First-principles data

1. NbVS2Se2 (P-3m1, No. 164): rMS-RPBEl electronic DOS in a window of about ±0.2 eV centered on the Fermi energy 0.570 states/eV per atom, degree of spin polarisation around EF 39.38 %, maximum site-projected spin moment 1.327 Bohr magnetons
2. Mg3La4Ge (P4/mmm, No. 123), +1.5% (110) biaxial strain, out-of-plane dimension fixed: DFT (PBEsol) electronic DOS in a window of about ±0.2 eV centered on the Fermi energy 0.980 states/eV per atom, strain energy per atom 3.896 meV per atom, avg. in-plane stress (+ = tension) 1.430 GPa
3. AgCu2I4 (P-42m, No. 111), ε_biax = +2% in the (110) plane: optB86b-vdW electronic DOS in a window of about ±0.2 eV centered on the Fermi energy 0.801 states/eV per atom
4. PbGe7 (P-4m2, No. 115): SCAN electronic DOS in a window of about ±0.2 eV centered on the Fermi energy 0.057 states/eV per atom
5. TiBi2FeO6 (R-3): DFT (PBEsol) electronic DOS in a window of about ±0.2 eV centered on the Fermi energy 0.382 states/eV per atom, degree of spin polarisation around EF -99.71 %, maximum site-projected spin moment 3.572 Bohr magnetons
6. SrAu3Al2 (P6/mmm): DFT (PBEsol) (remark: doubtful) electronic DOS in a window of about ±0.2 eV centered on the Fermi energy 0.368 states/eV per atom
7. TaNb2Cr2N5 (Imm2, No. 44), at 15 GPa: hybrid DFT (HSE06) electronic DOS in a window of about ±0.2 eV centered on the Fermi energy 0.278 states/eV per atom, degree of spin polarisation around EF -13.33 %, maximum site-projected spin moment 2.445 Bohr magnetons
8. TiAu6In (C2/m): DFT (r2SCAN) electronic DOS in a window of about ±0.2 eV centered on the Fermi energy 0.322 states/eV per atom
9. TiNbO4 (I-4m2, No. 119): DFT (LDA) electronic DOS in a window of about ±0.2 eV centered on the Fermi energy 0.772 states/eV per atom, degree of spin polarisation around EF 41.67 %, maximum site-projected spin moment 0.270 Bohr magnetons
10. InSnSb (I4mm, No. 107): DFT (PBEsol) electronic DOS in a window of about ±0.2 eV centered on the Fermi energy 0.536 states/eV per atom, ⟨vF⟩ 10.51 10⁵ m/s, elastic stiffness constant C11 16.84 GPa, elastic stiffness constant C12 61.38 GPa, elastic stiffness constant C13 51.80 GPa, elastic stiffness constant C33 45.80 GPa
11. BAlPSb (P-4m2): DFT (r2SCAN) electronic DOS in a window of about ±0.2 eV centered on the Fermi energy 0.113 states/eV per atom, Hill shear modulus 45.87 GPa, E_Hill 117.5 GPa, elastic stiffness constant C11 144.4 GPa, elastic stiffness constant C12 52.64 GPa, elastic stiffness constant C13 60.54 GPa
12. CrMn3Ni2 (Amm2, No. 38), ε_biax = +0.8% in the (001) plane: DFT (PBEsol) electronic DOS in a window of about ±0.2 eV centered on the Fermi energy 1.354 states/eV per atom, strain energy per atom 1.940 meV per atom, avg. in-plane stress (+ = tension) 3.655 GPa
13. Ba2SrScO6 (Fm-3m, No. 225): r2SCAN+rVV10 electronic DOS in a window of about ±0.2 eV centered on the Fermi energy 1.613 states/eV per atom
14. Y2RuPt3Si4 (P-4m2, No. 115): v2-sregTM electronic DOS in a window of about ±0.2 eV centered on the Fermi energy 0.317 states/eV per atom
15. RuAuP (F-43m, No. 216): SCAN electronic DOS in a window of about ±0.2 eV centered on the Fermi energy 0.534 states/eV per atom, ⟨vF⟩ 4.582 10⁵ m/s
16. Ba2IrAu (R3m, No. 160), +2.4% (0001) biaxial strain, out-of-plane dimension fixed: mTASK (remark: doubtful: the average over energy may be far from the value at the Fermi level itself, and can even change the other way) electronic DOS in a window of about ±0.2 eV centered on the Fermi energy 0.547 states/eV per atom